- Al2Ta5W (space group No. 115): DFT (PBEsol) formation energy -0.10 eV per atom
- MnP2 (space group No. 191): DFT (PBEsol) (remark: not the ground state) V/N 12.9 Å3/atom
- CuLaN3 (space group No. 166): PBEsol+DMFT calculated electronic band gap 0.00 eV
- Pd7Ta (space group No. 225): hybrid DFT (HSE06) electronic DOS in a window of about ±0.2 eV centered on the Fermi energy 0.323 states/eV per atom
- SnNi6Ca2C (space group No. 166), -2.4% biaxial strain in the (0001) plane: DFT (r2SCAN) relative change in the (0001) interplanar spacing 2.357 %
- Pd3Se (space group No. 63): DFT (PBEsol) formation energy -0.17 eV per atom
- VLiTe2 (space group No. 194): DFT (r2SCAN) C13 27.11 GPa, C33 79.79 GPa, C44 31.05 GPa, Poisson's ratio (Hill) 0.228, polycrystalline longitudinal sound velocity 4.021 km s⁻¹, isotropic aggregate VS 2.388 km s⁻¹
- Pd2ZrBaSb2 (space group No. 164): PBEsol+DMFT calculated electronic band gap 0.00 eV
- TiSnBr6 (space group No. 225): rSCAN formation energy -1.14 eV per atom
- B2Al10AsP7Sb4 (space group No. 8): DFT (r2SCAN) V/N 22.3 Å3/atom
- Al2GaP3 (space group No. 156), +1.6% uniaxial strain along [0001], other dimensions held: DFT (r2SCAN) total energy per atom referenced to zero strain 2.808 meV per atom, tension-positive uniaxial stress 2.805 GPa
- VHf2S2Se4 (space group No. 164), +0.8% uniaxial strain along [0001]: DFT-LDA electronic DOS in a window of about ±0.2 eV centered on the Fermi energy 0.257 states/eV per atom, spin polarization around the Fermi energy 65.72 %, largest local spin magnetic moment μ_spin 1.119 μ_B